DFT results

r²SCAN on r²SCAN+rVV10 geometries run on GeS₂ with an amorphous structure, one Ne atom, closest guest–host pair Ne···S at 2.80 Å, in one cell's bottleneck centred 2.5 Å from the nearest atom of the glass without the guest (remark: not checked against measurements; a learned potential made the glass; the top is approximate, as no saddle converged) finished: barrier to permeation (highest point of the easiest path through the glass, relative to the free gas) = 0.40 eV, barrier to diffusion (highest point of the easiest path through the glass, relative to the lowest site) = 0.45 eV
r2SCAN meta-GGA run on cubic Sc2O3 (space group Ia-3), Rh on Sc's site, on the 8a site with 6 O neighbours at a mean 2.12 Å finished: Bader charge of the Rh atom (defect charge -4) = -0.28 e